- orthorhombic Ti₂AgAl₃ (Cmmm): DFT (PBEsol) density of states within about 0.2 eV of the Fermi energy 0.488 states/eV per atom, isotropic shear modulus μ (Hill approximation) 68.21 GPa, Hill-averaged Young's modulus 171.9 GPa, ν_H 0.260, polycrystalline longitudinal sound velocity 6.495 km s⁻¹, transverse sound velocity v_t of the polycrystalline aggregate 3.698 km s⁻¹
- hexagonal CaZnIn (P-62m), (10-10) slab, 6.3 Å thick layer: DFT (PBEsol) (remark: doubtful) density of states within about 0.2 eV of the Fermi energy 0.848 states/eV per atom
- hexagonal Hf₆GeAs₂ (P-62m), (10-10) slab, 12.4 Å thick layer: HSE06 hybrid DFT density of states within about 0.2 eV of the Fermi energy 0.477 states/eV per atom
- tetragonal Mg₃Sc₄Rh (P4/mmm), (110) slab, 9.2 Å thick layer: DFT (PBEsol) density of states within about 0.2 eV of the Fermi energy 1.133 states/eV per atom, largest local spin magnetic moment μ_spin 0.001 μ_B
- tetragonal WNi₃Zn₂ (P4/mmm), (101) slab, 5.1 Å thick layer: r2SCAN meta-GGA density of states within about 0.2 eV of the Fermi energy 0.732 states/eV per atom
- tetragonal Fe₂AlB₂ (P4/mbm), (100) slab, 8.3 Å thick layer: DFT (PBEsol) density of states within about 0.2 eV of the Fermi energy 0.644 states/eV per atom, electron spin polarization in an energy window around E_F -10.72 %, largest local spin magnetic moment μ_spin 1.003 μ_B
- BaPd2InAl (P4/nmm), (100) surface, 4.6 Å film: HSE06 hybrid DFT (remark: doubtful) density of states within about 0.2 eV of the Fermi energy 0.454 states/eV per atom
- rhombohedral Y₂SiSe (R-3m), (11-20) slab, 10.1 Å thick layer: r2SCAN+rVV10 density of states within about 0.2 eV of the Fermi energy 0.521 states/eV per atom
- orthorhombic FePt₃Ni₄ (Immm), (010) slab, 7.5 Å thick layer: r2SCAN meta-GGA density of states within about 0.2 eV of the Fermi energy 0.912 states/eV per atom, electron spin polarization in an energy window around E_F -66.54 %, largest local spin magnetic moment μ_spin 3.512 μ_B
- hexagonal PdSn (P6₃/mmc), (10-10) slab, 10.6 Å thick layer: N12 density of states within about 0.2 eV of the Fermi energy 0.529 states/eV per atom
- Cu3Ge (Pm-3m), (311) surface, 5.5 Å film: GAM density of states within about 0.2 eV of the Fermi energy 0.323 states/eV per atom
- Ta₃V₂C₅, (100) surface slab, thickness ≈ 9 Å, indexed as {211} in the underlying cubic cell: HSE06 hybrid DFT density of states within about 0.2 eV of the Fermi energy 0.219 states/eV per atom
- 2H-NbTe₂ (P6₃/mmc), 2D form, number of layers: 2: BEEF-vdW density of states within about 0.2 eV of the Fermi energy 1.041 states/eV per atom
- tetragonal Y₅P₄S (I4/m), (100) slab, 8.8 Å thick layer: r2SCAN meta-GGA density of states within about 0.2 eV of the Fermi energy 0.233 states/eV per atom
- rhombohedral YNi₄Ga₂Al (R-3m), (11-20) slab, 8.0 Å thick layer: HSE06 hybrid DFT density of states within about 0.2 eV of the Fermi energy 0.435 states/eV per atom
- monoclinic Ta₄WC₅ (C2/m), (100) slab, 4.5 Å thick layer: HSE06 hybrid DFT (remark: doubtful) density of states within about 0.2 eV of the Fermi energy 0.333 states/eV per atom
- HfAgZn, (10-10) surface slab, thickness: approx. 13 Å, indexing: ordered cell, substitution: Cd for outermost Ag: r2SCAN meta-GGA density of states within about 0.2 eV of the Fermi energy 0.717 states/eV per atom
- CeFe2P2 (I4/mmm): HSE06 hybrid DFT density of states within about 0.2 eV of the Fermi energy 0.342 states/eV per atom
- tetragonal SrMgLaIn (P4mm), (110) slab, 8.4 Å thick layer: MVS density of states within about 0.2 eV of the Fermi energy 0.594 states/eV per atom
- orthorhombic AuCu₃In (Imma), (001) slab, 19.1 Å thick layer: r2SCAN+SOC density of states within about 0.2 eV of the Fermi energy 0.285 states/eV per atom
- CsCl-type CaPd (Pm-3m), (110) slab, 12.3 Å thick layer: r2SCAN+D3(BJ)-ATM (remark: doubtful) density of states within about 0.2 eV of the Fermi energy 0.334 states/eV per atom
- orthorhombic TiRu₃Al₂ (Cmmm), (010) slab, 12.7 Å thick layer: HSE06 hybrid DFT density of states within about 0.2 eV of the Fermi energy 0.446 states/eV per atom
- tetragonal MgYAu₂ (P4/mmm), (110) slab, 4.8 Å thick layer: DFT-LDA (remark: doubtful) density of states within about 0.2 eV of the Fermi energy 0.812 states/eV per atom
- tetragonal CoPt₂Cu (I4/mmm), (100) slab, 3.8 Å thick layer: DFT (PBEsol) density of states within about 0.2 eV of the Fermi energy 1.131 states/eV per atom, electron spin polarization in an energy window around E_F -61.81 %, largest local spin magnetic moment μ_spin 1.954 μ_B